hydroxylated monoclinic HfO2(-111), with 2.3 terminal OH and 2.3 bridging OH per nm², band of the bend of CH bonded to two C and Hf (the 2nd highest in wavenumber of 6 such; 2 modes per cell) at the reacting site after the step O-H* + HfCp2Cl2 → O-Hf(C5H5)2Cl* + HCl, 1.3 nm² cell
functional: r²SCAN+rVV10
remark: not checked against measurements; the product may have lower forms
infrared intensity (per cell, field normal to the surface): 0.2 km/mol

clean GaN(10-10), surface N atom (bonded to 3 Ga, and to Hf of the adsorbate; 0.1 Å below the adsorbate-free surface's top heavy atom; one of 2 alike) beside intact adsorbed HfCl4, surface coverage 1.01 nm⁻²
functional: r²SCAN+rVV10
shortest bond length N-Ga: 1.94 Å
longest bond length N-Ga: 1.98 Å
bond length N-Hf (to the adsorbate): 2.10 Å